{"compound": "Eu2AgCuP2", "space_group": "P-6m2", "method": "MACE-MPA-0 (machine-learned potential)", "softest optical mode frequency at q = 0 (negative if unstable) [1/cm]": 62.86}
{"compound": "wurtzite zinc telluride", "method": "RPBE+U", "softest optical mode frequency at q = 0 (negative if unstable) [1/cm]": 40.42, "mean electronic dielectric constant ε_∞": 7.941, "experiment": "ZnTe (sphalerite, F-43m): electronic permittivity = 7.28"}
{"compound": "ordered CsBr0.5I0.5", "space_group": "P4/mmm", "system": "(001)-plane biaxial strain: -0.5%", "method": "GGA-PBE", "softest optical mode frequency at q = 0 (negative if unstable) [1/cm]": 30.59, "mean electronic dielectric constant ε_∞": 3.103}
{"compound": "SbOBr3", "space_group": "C2/m", "method": "rVV10", "softest optical mode frequency at q = 0 (negative if unstable) [1/cm]": -41.83}
{"compound": "CsNaCl2", "space_group": "R-3m", "method": "GGA-PBE", "softest optical mode frequency at q = 0 (negative if unstable) [1/cm]": 65.34, "mean electronic dielectric constant ε_∞": 2.511}
{"compound": "GaZr", "space_group": "P-6m2", "system": "at the lattice parameters of HfZr", "method": "r2SCAN meta-GGA", "softest optical mode frequency at q = 0 (negative if unstable) [1/cm]": 71.21}
{"compound": "WSSe", "space_group": "P-3m1", "system": "ε_[11-20] = -1.5%, uniaxial", "method": "optB88-vdW", "softest optical mode frequency at q = 0 (negative if unstable) [1/cm]": 22.68}
{"compound": "ordered In0.5Ga0.5As0.5Sb0.5", "space_group": "R3m", "system": "(0001)-plane biaxial strain: +1.2%", "method": "GGA-PBE", "softest optical mode frequency at q = 0 (negative if unstable) [1/cm]": 40.66}
{"compound": "Pb3GeSn2", "space_group": "Imm2", "method": "SevenNet-0 (machine-learned potential)", "remark": "doubtful: it relaxed to a cell whose proportions differ from the given one's by over 8%", "softest optical mode frequency at q = 0 (negative if unstable) [1/cm]": 14.19}
{"compound": "Pb3Ga8", "space_group": "Immm", "method": "PET-OMat-S (machine-learned potential)", "softest optical mode frequency at q = 0 (negative if unstable) [1/cm]": -31.28}
{"compound": "C15 HfMo2", "method": "DFT-LDA", "softest optical mode frequency at q = 0 (negative if unstable) [1/cm]": 141.5}
{"compound": "SnMoS4", "space_group": "P-6m2", "method": "PET-OMat-S+D3(BJ) (machine-learned potential)", "softest optical mode frequency at q = 0 (negative if unstable) [1/cm]": 29.25}
{"compound": "Tc2Al", "space_group": "I4/mmm", "method": "r2SCAN meta-GGA", "softest optical mode frequency at q = 0 (negative if unstable) [1/cm]": 269.7}
{"compound": "ZrO2", "space_group": "Pca21", "system": "-0.5% biaxial strain in the (001) plane", "method": "PET-OMAD-S (machine-learned potential)", "softest optical mode frequency at q = 0 (negative if unstable) [1/cm]": 116.2}
{"compound": "CaSnPbCl6", "space_group": "P312", "method": "PET-OMat-S (machine-learned potential)", "softest optical mode frequency at q = 0 (negative if unstable) [1/cm]": 19.61}
{"compound": "Zn2SeTe", "space_group": "P3m1", "system": "+1% uniaxial strain along [0001]", "method": "Stillinger-Weber (force field)", "softest optical mode frequency at q = 0 (negative if unstable) [1/cm]": 76.03}
{"compound": "HfSSe", "space_group": "P3m1", "method": "DFT-LDA", "softest optical mode frequency at q = 0 (negative if unstable) [1/cm]": 110.0}
{"compound": "Nb2Cd3P4", "space_group": "P-43m", "method": "MACE-MPA-0 (machine-learned potential)", "softest optical mode frequency at q = 0 (negative if unstable) [1/cm]": 22.91}
{"compound": "ordered Si0.5Ge0.5", "space_group": "Pmma", "system": "(100)-plane biaxial strain: +2.4%", "method": "GFN1-xTB (tight binding)", "softest optical mode frequency at q = 0 (negative if unstable) [1/cm]": 88.37}
{"compound": "zinc chloride", "space_group": "R-3m", "method": "PBE+D3(BJ)", "softest optical mode frequency at q = 0 (negative if unstable) [1/cm]": 120.2, "mean electronic dielectric constant ε_∞": 3.560, "polarization-averaged long-wavelength refractive index": 1.887, "refractive index difference n_e − n_o": -0.203, "experiment": "ZnCl2 (α, I-42d): refractive index = 1.713 (at 589 nm, higher of two principal indices)"}
{"compound": "DyNbS4", "space_group": "I-4m2", "method": "MACE-MPA-0 (machine-learned potential)", "softest optical mode frequency at q = 0 (negative if unstable) [1/cm]": -193.6}
{"compound": "TiSSe", "system": "sheet, at the lattice parameters of HfSSe", "method": "DFT-LDA", "softest optical mode frequency at q = 0 (negative if unstable) [1/cm]": 46.83}
{"compound": "double perovskite barium yttrium tantalate", "space_group": "Fm-3m", "system": "+2% strain along [110], no Poisson relaxation", "method": "GGA-PBE", "softest optical mode frequency at q = 0 (negative if unstable) [1/cm]": -80.54, "mean electronic dielectric constant ε_∞": 4.601, "polarization-averaged long-wavelength refractive index": 2.145}
{"compound": "In4Al2P3Sb3", "space_group": "Cm", "method": "GGA-PBEsol", "softest optical mode frequency at q = 0 (negative if unstable) [1/cm]": 28.09}
{"compound": "ordered Ga0.5Al0.5P", "space_group": "P3m1", "method": "GFN1-xTB (tight binding)", "softest optical mode frequency at q = 0 (negative if unstable) [1/cm]": 63.53}
{"compound": "Hg3S2Se", "space_group": "P3m1", "method": "r2SCAN meta-GGA", "softest optical mode frequency at q = 0 (negative if unstable) [1/cm]": 15.64}
{"compound": "BiSbSe2Te", "system": "sheet, biaxial in-plane strain ε = +3%", "method": "GGA-PBE", "softest optical mode frequency at q = 0 (negative if unstable) [1/cm]": 39.13}
{"compound": "ordered Ge0.5Si0.5O2", "space_group": "I-4m2", "method": "rigid-ion Morse (force field)", "softest optical mode frequency at q = 0 (negative if unstable) [1/cm]": 250.6}
{"compound": "ordered Sc0.25Al0.25In0.5N", "space_group": "P2/m", "system": "+2% equibiaxial strain in (001), other strain components zero", "method": "GGA-PBE", "softest optical mode frequency at q = 0 (negative if unstable) [1/cm]": 66.53}
{"compound": "Ag2In3", "space_group": "P-3m1", "method": "PET-OMat-S (machine-learned potential)", "softest optical mode frequency at q = 0 (negative if unstable) [1/cm]": 48.42}
{"compound": "α-molybdenum disilicide", "space_group": "I4/mmm", "system": "ε_[001] = +1.2%, uniaxial", "method": "PET-MAD-S 1.6 (machine-learned potential)", "softest optical mode frequency at q = 0 (negative if unstable) [1/cm]": 270.8}
{"compound": "α-molybdenum diboride", "system": "(0001)-plane biaxial strain: -3%", "method": "PET-OMAD-S (machine-learned potential)", "softest optical mode frequency at q = 0 (negative if unstable) [1/cm]": 348.8}